Simulation summary

[HSE06 hybrid DFT] WBe2C2 (P6_3/mmc), ISPIN = 1: formation energy = -0.22 eV atom⁻¹
[r2SCAN meta-GGA] SrMgNiH4 (P2_13): net magnetic moment μ = 0.00 μ_B/atom
[r2SCAN meta-GGA] La4O4Se2S (Amm2): volume per atom = 20.7 Å³/atom
[r2SCAN+rVV10] Tl2SiTe4 (P2_1/c), (210) slab: specific surface energy = 0.24 J m⁻²
[r2SCAN meta-GGA] Ta5Nb4Ni28 (C2/m): calculated energy gap = 0.00 eV
[r2SCAN+DMFT at 600 K with no U on the anions, paramagnetic, from the conductivity under 0.5 eV] LiNi12O13 (C2/m): effective plasma frequency ωp from the DMFT optical spectral weight below 0.5 eV = 1.64 eV
[HSE06 with independent particles, at long wavelengths] BaZrTe3 (Pnma), wavelength: 248: static refractive index (HSE06, independent-particle approximation) = 3.49, static birefringence Δn (HSE06, IPA) = 0.843
[r2SCAN meta-GGA] Rb4Zn9Sb14 (P23), (111) slab: specific surface energy = 0.33 J m⁻²
[HSE06+D3] VClF2 (C2/m), temperature: 300 (remark: without scattering by spins): BTE-calculated κ_latt in the direction of easiest heat flow at 300 K (DFT-HSE06) = 14.79 W/mK, isotopically pure mean κL at 300 K (HSE06, BTE) = 9.42 W/mK, κph(300 K) along a from HSE06 Boltzmann transport calculations = 1.33 W/mK, b-axis lattice thermal conductivity at 300 K (HSE06, phonon BTE) = 12.08 W/mK, phonon thermal conductivity along c at 300 K from Boltzmann transport calculations with the HSE06 hybrid functional = 14.79 W/mK
[HSE06 hybrid DFT] CoBO3 (R-3c): calculated lowest direct bandgap = 3.34 eV
[r2SCAN, of the electrons alone, at long wavelengths] zirconium germanate (I4_1/a): refractive index anisotropy (Δn) = 0.060, refractive index (RI) = 2.132
[HSE06 hybrid DFT] beryllium arsenide (Ia-3): calculated energy gap = 1.26 eV
[r2SCAN+rVV10] Y15Bi4Mg5AsSe15 (P4/mmm): volume per atom = 25.2 Å³/atom
[B3LYP] Pb2HfO4 (Pbam): calculated energy gap = 3.26 eV
[r2SCAN meta-GGA] Zr2O (Pnnm): D_calc = 6.92 g cm⁻³, energy relative to competing phases = 24 meV per atom, atomization energy per atom = 6.69 eV atom⁻¹, density of states at the Fermi level = 0.39 per eV per atom
[r2SCAN+rVV10] ordered CdSe0.25S0.75 (I-42m): volume per atom = 25.8 Å³/atom
[r2SCAN meta-GGA] disodium cyanamide (C2/m) (remark: without LO-TO splitting): highest optical phonon frequency at Γ = 2058 1/cm
[r2SCAN+rVV10] Cs2NiSe16 (P-4b2): bulk modulus = 21 GPa
[r2SCAN+rVV10] Ca4SnTe5 (R-3m): D_calc = 4.74 g cm⁻³, energy relative to competing phases = 21 meV per atom, atomization energy per atom = 4.06 eV atom⁻¹
[HSE06 hybrid DFT] Sn3Te2Se (Cm): calculated energy gap = 0.20 eV
[vdW-DF3-opt2] dicalcium nitride (R-3m): net magnetic moment μ = 0.00 μ_B/atom
[r2SCAN meta-GGA] AgPa3N4Se2 (R3m): shear modulus = 20 GPa, Young modulus = 57 GPa
[Boltzmann equation in PET-MAD, on a structure that the potential relaxed and DFT didn't] SrHf2Ti2NbCo5Sb6 (P3m1), temperature: 300: directionally averaged lattice contribution to the thermal conductivity at 300 K (MLFF + BTE) = 5.97 W/mK, κph at 300 K along the most thermally conductive direction, from the BTE using a machine learning potential (MLP) = 7.15 W/mK, lattice thermal conductivity along the least conductive direction at 300 K (BTE, machine-learned potential) = 3.62 W/mK, max/min LTC anisotropy at 300 K (MLIP-BTE) = 1.97, average isotopically pure lattice thermal conductivity at 300 K (BTE, machine-learning potential) = 6.01 W/mK, average fractional linewidth Γ/ω at T = 300 K from the phonon BTE with an ML potential = 0.60 %
[r2SCAN+U] Cu3Pa7O19 (P6_3/m): net magnetic moment μ = 0.00 μ_B/atom
[Meep, on r2SCAN+rVV10 with the gap of HSE06] half-Heusler HfIrSb (F-43m), gap: HSE06, wavelength: 262, period: 100, width: 30, height: 150: 262 nm extinction ratio as a wire-grid polarizer = 42.0 dB, transmission of the wire grid at 262 nm = 45 %
[r2SCAN meta-GGA] layered LiTiO2: formation energy = -2.84 eV atom⁻¹
[r2SCAN meta-GGA] KSrBi2O6 (I-42m): polarization contrast in reflectance at 633 nm = 3 points, a* − b* = -1.0
[r2SCAN, Reuss's bound at 300 K] TbReCo (Cmcm): bulk modulus (Reuss bound) at 300 K calculated with r²SCAN = 137.3 GPa
[r2SCAN+D4] Li6BiTe2 (P-3m1), (01-11) slab: specific surface energy = 0.32 J m⁻²
[derived from AMSET without the carriers' screening of phonons (r2SCAN's bands fitted to HSE06's, with spin-orbit coupling), and from the phonons' Boltzmann equation (r2SCAN+rVV10)] Cu2HgSiTe3S (Cm): p-type zT_max at 300 K using the computed κ_lat = 0.12
[HSE06 hybrid DFT] 3C-silicon carbide (F-43m): hole Fermi surface complexity factor (HSE06) = 8.5, mh* in the lightest direction (HSE06) = 0.68 mₑ, HSE06-calculated hole mass mh along the highest-mass direction = 0.68 mₑ, minimum vertical separation between the two highest valence bands near the VBM (HSE06) = 0.00 eV, assured valence-band Fermi surface complexity factor Nv*K* from HSE06 = 8.5, assured HSE06 hole DOS effective mass = 2.83 mₑ
[r2SCAN+U] Ba2CuO3 (P4_2/mmc): calculated offset of the absorption edge above Eg = 0.64 eV, birefringence at 589 nm = 1.129, refractive index at 589 nm = 1.81